the reaction SiHBr2* → SiHBr* + Br* on Si-terminated hexagonal MoSi2(10-11) / rev-vdW-DF2 (remark: the surface itself rearranges; an earlier saddle may be higher) / Br-Si distance in the transition state (breaking bond): 2.68 Å / magnitude of the transition state's imaginary frequency (rigid slab): 27 cm-1 / net Bader charge on the adsorbate in the transition state: -0.63 e / zero-point correction to the forward barrier: 0.00 eV
the reaction SiBrI2* → SiI2* + Br* on Si-terminated NbSi2(10-12) / rev-vdW-DF2 / Br-Si distance in the transition state (breaking bond): 2.71 Å / magnitude of the transition state's imaginary frequency (rigid slab): 68 cm-1 / net Bader charge on the adsorbate in the transition state: -0.59 e / zero-point correction to the forward barrier: -0.01 eV
dissociation of adsorbed SiBr3I into SiBr2I* and Br* on Si-terminated t-WSi2(112) (tetragonal) / rev-vdW-DF2 (remark: the barrier may be far too high, as the path may not begin at the reactant's lowest pose; the saddle is mainly another motion than the bond's breaking) / Br-Si distance in the transition state (breaking bond): 2.28 Å / magnitude of the transition state's imaginary frequency (rigid slab): 82 cm-1 / net Bader charge on the adsorbate in the transition state: -0.36 e / zero-point correction to the forward barrier: 0.00 eV